DFT results

At the DFT (r2SCAN) level, Sr$_{2}$Au$_{3}$Ag$_{4}$ (Fmmm) (uniaxial [001] strain of +1.5%) shows a density of states within about 0.2 eV of the Fermi level of 0.334 states/eV per atom, an energy relative to the unstrained cell of 1.268 meV/atom and a uniaxial stress, positive in tension of 1.118 GPa.